First-principles data

Formula, Space group, Case, Functional, Remark, Mean phonon-defect scattering rate (2 THz) [ns⁻¹], Mean phonon-defect scattering rate (3 THz) [ns⁻¹], Mean phonon-defect scattering rate (4 THz) [ns⁻¹], Mean phonon-defect scattering rate (6 THz) [ns⁻¹], Mean phonon-defect scattering rate (8 THz) [ns⁻¹], Mean phonon-defect scattering rate (12 THz) [ns⁻¹]
4H-SiC, P63mc, "Ge on Si's site, 4H polytype, hexagonal (h) Si site, neutral, 1e20 defects/cm³", r2SCAN + T-matrix and Boltzmann transport, this method missed its lab check, 0.22, 1.4, 7.1, 170, 110, 57